Calculated properties

When a regular Si-N bond near the interface of nitrided SiO2 on the polar faces of 4H-SiC (1.2 Å into the 4H-SiC from interface 2, the C face, (000-1), of 4H-SiC against nitrided SiO2, total charge 0, reaction: among the atoms of Si-N + H2O, a step that breaks O-H and forms N-H and Si-O) is calculated with HISS (remark: one path at one site in one model; a more direct path may be much lower; not checked against measurements), the transition-state energy relative to the isolated neutral site and gas-phase H2O is 1.63 eV.